Calculated properties

compound, space group, case, method, remark, result
β-silicon nitride, -, "C_i, charge +3, spin 1/2, about Cs symmetry, nucleus: Si with 4 N at 1.70 to 1.87 Å, 2.35 Å from the atom with the most spin, mean of 2 alike", PBEsol on HSE06 geometries, -, spin density integrated over the atom's Voronoi cell 0.030 electrons
α-quartz silica, #154, "(V_O + C_Si) complex, charge +1, spin 1/2, about C1 symmetry, nucleus: Si with 3 O at 1.62 Å, with the most spin", r2SCAN on HSE06 geometries, this charge is never the stable one, spin density integrated over the atom's Voronoi cell 0.690 electrons
silicon (Si), -, "(Pt_Si + C_Si) complex, charge -1, spin 1/2, about Cs symmetry, nucleus: Si with 4 Si at 2.35 to 2.37 Å, 5.96 Å from the atom with the most spin, mean of 2 alike", PBEsol on HSE06 geometries, -, spin density integrated over the atom's Voronoi cell 0.015 electrons
monoclinic hafnium oxide, -, "Ru_i, charge -1, spin 1/2, about C1 symmetry, nucleus: Ru with 4 O at 2.04 to 2.28 Å and 5 Hf at 2.59 to 2.76 Å, part of the defect and with the most spin", r2SCAN on HSE06 geometries, this charge is never the stable one, spin density integrated over the atom's Voronoi cell 0.832 electrons
IGZO (InGaZnO4), #10, "Se_O, Ga and Zn ordered in rows, charge +1, spin 1/2, on the O site with 2 Ga and 2 Zn at a mean 2.03 Å, about Cs symmetry, nucleus: Ga with 3 O at 1.81 to 1.88 Å and 1 Se at 2.33 Å, 2.33 Å from the atom with the most spin, mean of 2 alike", DFT-HSE06, this charge is never the stable one, spin density integrated over the atom's Voronoi cell -0.004 electrons; PAW-sphere s spin population of the atom -0.002 electrons; net p-electron spin within the atom's projector augmented-wave sphere -0.005 electrons
monoclinic ZrO2, P21/c, "Mg on Zr's site, charge -1, spin 1/2, about C1 symmetry, nucleus: O with 3 Zr at 2.05 to 2.20 Å, 2.71 Å from the atom with the most spin", r2SCAN on HSE06 geometries, this charge is never the stable one, spin density integrated over the atom's Voronoi cell 0.063 electrons
zinc blende GeSi, -, "V_Si, an ordered alloy, charge +1, spin 1/2, about C3v symmetry, nucleus: Ge with 3 Si at 2.41 Å, with the most spin", DD-PBE0 on HSE06 geometries, sensitive to the k-mesh, spin density integrated over the atom's Voronoi cell 0.365 electrons
3C-SiC, F-43m, "interstitial C, 3C polytype, charge 0, spin 1, about D2d symmetry, nucleus: Si with 4 C at 1.78 to 1.89 Å, 1.78 Å from the atom with the most spin, mean of 4 alike", DFT-HSE06, -, spin density integrated over the atom's Voronoi cell 0.053 electrons; PAW-sphere s spin population of the atom 0.010 electrons; net p-electron spin within the atom's projector augmented-wave sphere 0.015 electrons; d-projected spin magnetization within the atom's PAW sphere 0.019 electrons